Simulation summary

| Crystal | Symmetry | Case | Method | Remark | Substitution energy [eV] |
|---|---|---|---|---|---|
| NbVO5 (niobium vanadium oxide) | #8 | point defect Ta_Nb, 1-in-4 replacement | DFT (PBE) | doubtful: it includes the strain energy of another functional's geometry | -0.25 |
| half-Heusler MnCoTe | - | point defect Zn_Co, 1-in-8 replacement | PET-OMat-S (machine-learned potential) | - | 1.69 |
| hexagonal lanthanum(III) chloride | - | point defect S_Cl, 1-in-18 replacement | DFT (PBE) | - | 2.78 |
| SnSSe | #156 | point defect Bi_Se, (0001)-oriented, in-plane biaxial strain of -1.2%, 1 of 9 sites doped | r2SCAN meta-GGA | doubtful: it includes the strain energy of another functional's geometry | 2.12 |
| LuScO3 | P3m1 | Pb substituting for Sc, 1 in 6 | TPSS | doubtful: it includes the strain energy of another functional's geometry | 7.15 |
| Li4NF | #88 | point defect C_N, 1-in-8 replacement | MACE-MPA-0 (machine-learned potential) | - | 2.75 |
| Au-Cu compound Au3Cu | #123 | point defect Co_Cu, 1-in-8 replacement | DFT (PBEsol) | - | 0.92 |
| Hf2CN | #166 | point defect Zr_Hf, 1-in-14 replacement | DFT (PBEsol) | - | 0.10 |